With PET-MAD-S 1.6+D3(BJ) (machine-learned potential), we obtain for Al3PAs2 (P3m1) a volume of 21.8 Å³ per atom.

Calculations on Ag2O3 (Fdd2) with GGA-PBE yield a mean electron effective mass of 1.05 electron masses.

With MACE-MPA-0 (machine-learned potential), we obtain for Y2ScAlO6 (P-6m2) (+1% biaxial strain in the (0001) plane, other dimensions held) an energy relative to the unstrained cell of 2.574 meV/atom and a mean in-plane stress, positive in tension of 3.107 GPa.

Calculations on PtReTe4 (P2/m) with rev-vdW-DF2 yield a mean distance from the Te site to its 3 nearest neighbours of 2.710 Å.

In experiments on SnO2 (cassiterite, P42/mnm), the static permittivity is 14 (natural mineral, dielectric-liquid separation method). With GGA-PBEsol, we obtain for anatase-type SnO2 (I41/amd) a static dielectric constant of 9.6.

With GGA-PBEsol, we obtain for Mg2InGa3O8 (R-3m) ((0001) in-plane biaxial strain of -1.6%) a volume of 10.8 Å³ per atom.

In experiments on Ta (Im-3m), the bulk modulus is 196.3 GPa. Calculations on bcc Ta with SCAN yield a bulk modulus of 212 GPa.

Calculations on MgHg2PAs (P3m1) with LDA yield an elastic constant C33 of 103.7 GPa and an elastic constant C44 of 23.21 GPa.

With r²SCAN, we obtain for marcasite-type OsSb2 a mean electron effective mass of 0.67 electron masses.

With PBEsol+D3(BJ), we obtain for β-Si3N4 (P63/m) (-3% uniaxial strain along [1-100], other dimensions held) a hole mass (harmonic mean over directions) of 0.967 m_e, an energy relative to the unstrained cell of 12.39 meV/atom and a uniaxial stress, positive in tension of -12.46 GPa.

With SevenNet-l3i5 (machine-learned potential), we obtain for CSi3O8 (Fmm2) a lowest optical phonon at the zone centre (negative if imaginary) of -165.4 cm⁻¹.

With GGA-PBE, we obtain for SrAg2ZrSe4 (Cmm2) (lattice fixed to that of SrAg2ZrTe4) a mean distance to the nearest neighbour of 2.682 Å and a mean distance from the Se site to its first shell of neighbours of 2.775 Å.